Calculations on Ca2OsH6 (111) (space group Fm-3m) (16.5 Å thick) with DFT (PBEsol) yield a calculated Eg (direct) of 2.663 eV.
Calculations on InAlPSb (space group Pmm2) with HSEsol yield a calculated widest gap in the density of states around EF of 0.831 eV and a calculated occupied-unoccupied gap of 0.831 eV.
With DFT (PBE), we obtain for MgNiF4 (space group Cmmm) (remark: doubtful) a hole effective mass (harmonic mean over directions) of 8.690 m0.
Calculations on CuPt-ordered GaP0.5As0.5 (11-20) (6.0 Å thick) with WC (remark: doubtful: it includes the strain energy of another functional's geometry) yield a surface energy of 0.80 J m⁻².